Simulation summary

[PBE] Al₂YGe₂ (space group P-3m1), Sb_Ge defect, site fraction 1/12: density of states within about 0.4 eV of the Fermi level = 0.321 states/eV per atom
[PBEsol] NiCoTiSi₆ (space group P3m1): density of states within about 0.4 eV of the Fermi level = 0.281 states/eV per atom
[rev-vdW-DF2] MoCrTe4 (space group P-6m2): density of states within about 0.4 eV of the Fermi level = 0.395 states/eV per atom, spin polarisation near the Fermi level = 41.19 %, largest spin moment on one atom = 2.308 μB
[PBEsol] ZrTa4C5 (space group I4/m), neutral Ta vacancy, 30-atom cell: density of states within about 0.4 eV of the Fermi level = 0.255 states/eV per atom
[rev-vdW-DF2] Ta₂Hf₃S₆Se₄ (space group P3m1), Bi_Se defect (site 4 of 4), site fraction 1/12: density of states within about 0.4 eV of the Fermi level = 0.360 states/eV per atom
[PBEsol] Al₂Ni₃Mn (space group P4/mmm), Pd_Ni defect (next to 8 Al), site fraction 1/12: density of states within about 0.4 eV of the Fermi level = 0.559 states/eV per atom, spin polarisation near the Fermi level = -18.57 %, net spin moment of the cell = 16.89 μB, largest spin moment on one atom = 3.333 μB
[r2SCAN] Cu2NF (space group P-4m2): density of states within about 0.4 eV of the Fermi level = 0.340 states/eV per atom
[PBEsol] Pt3Ga7 (space group Im-3m), Si substituting for Ga (4-fold site), 1 in 28: density of states within about 0.4 eV of the Fermi level = 0.228 states/eV per atom
[r²SCAN+SOC] ordered Hf₀.₂₅Ti₀.₇₅N (space group Cmmm): density of states within about 0.4 eV of the Fermi level = 0.410 states/eV per atom
[LDA] Ga₄As₃N (space group P-43m), Ge_As defect, site fraction 1/12: density of states within about 0.4 eV of the Fermi level = 0.175 states/eV per atom
[PBEsol] RhLi₄H₄ (space group I4/m), O_H defect, site fraction 1/16: density of states within about 0.4 eV of the Fermi level = 0.135 states/eV per atom
[PBE] GaAs (space group P63/mmc), (11-20) surface, 5.6 Å film: density of states within about 0.4 eV of the Fermi level = 0.508 states/eV per atom
[vdW-DF] vulcanite (copper monotelluride) (space group Pmmn): density of states within about 0.4 eV of the Fermi level = 0.369 states/eV per atom
[r2SCAN] AlB2-type hafnium diboride (space group P6/mmm), neutral Hᵢ defect, supercell size: 24 atoms: density of states within about 0.4 eV of the Fermi level = 0.122 states/eV per atom
[LAK] zirconium carbosulfide MAX phase: density of states within about 0.4 eV of the Fermi level = 0.230 states/eV per atom
[r2SCAN] ordered Hf₀.₅Zr₀.₅N (space group P-1), neutral V_N defect (next to 4 Hf and 2 Zr), supercell size: 32 atoms: density of states within about 0.4 eV of the Fermi level = 0.315 states/eV per atom
[PBE] WMo7N8 (space group P2/m): density of states within about 0.4 eV of the Fermi level = 0.410 states/eV per atom
[PW91] Al₃Pt₂ (space group P-3m1): density of states within about 0.4 eV of the Fermi level = 0.191 states/eV per atom
[PBE] Zr3CN (space group R-3), Hf substituting for Zr, 1 in 18: density of states within about 0.4 eV of the Fermi level = 0.594 states/eV per atom
[PBE] Ti2HfCN2 (space group P3m1), neutral C vacancy, 24-atom cell: density of states within about 0.4 eV of the Fermi level = 0.374 states/eV per atom
[PBE+U] tetrairon nitride (Fe₄N) (space group Pm-3m): density of states within about 0.4 eV of the Fermi level = 0.453 states/eV per atom, spin polarisation near the Fermi level = -79.99 %, largest spin moment on one atom = 3.195 μB [experiment: ordered moment 3 μB (perovskite type, for Fe, Fe(e) site)]
[PBEsol] ordered Ta₀.₂₅Nb₀.₇₅ (space group Fm-3m): density of states within about 0.4 eV of the Fermi level = 1.339 states/eV per atom, highest zone-centre vibration of the computed cell = 211.9 cm⁻¹, energy of mixing from Nb and Ta in the Im-3m structure = -1.479 meV/atom
[PBEsol] CoFe₃ (space group Pmma) (remark: doubtful): density of states within about 0.4 eV of the Fermi level = 0.758 states/eV per atom
[PBEsol] beta-tungsten monoboride, neutral V_B defect, supercell size: 28 atoms: density of states within about 0.4 eV of the Fermi level = 0.376 states/eV per atom
[PBE] AlTi₂Si₂Ge (space group C2): density of states within about 0.4 eV of the Fermi level = 0.554 states/eV per atom
[PBEsol] ordered Mg₁.₅Zn₀.₅In (space group P-62m), neutral Bᵢ defect, supercell size: 36 atoms: density of states within about 0.4 eV of the Fermi level = 0.384 states/eV per atom
[rev-vdW-DF2] WNbS₃Te (space group P3m1) (remark: doubtful): density of states within about 0.4 eV of the Fermi level = 0.479 states/eV per atom
[PBE] ordered W₀.₂₅Mo₀.₇₅N (space group P-3m1), neutral Oᵢ defect, supercell size: 32 atoms: density of states within about 0.4 eV of the Fermi level = 0.396 states/eV per atom
[PBE] CuZrSiAs (space group P4/nmm): density of states within about 0.4 eV of the Fermi level = 0.199 states/eV per atom
[optB88-vdW] MoZrS₄ (space group P-6m2), neutral S_Mo defect, supercell size: 24 atoms (remark: doubtful: the average over energy may be far from the value at the Fermi level itself, and can even change the other way): density of states within about 0.4 eV of the Fermi level = 0.360 states/eV per atom
[PBE] Pt2GeSi (space group Pmc21): density of states within about 0.4 eV of the Fermi level = 0.267 states/eV per atom
[PBEsol] La₃Ca₄Sr (space group Im-3m): density of states within about 0.4 eV of the Fermi level = 1.483 states/eV per atom, shear modulus (Hill average) = 13.49 GPa, Young's modulus (Hill average) = 33.74 GPa, highest zone-centre vibration of the computed cell = 159.9 cm⁻¹, energy of mixing from SrCa and CaLa in the Pm-3m structure = 21.54 meV/atom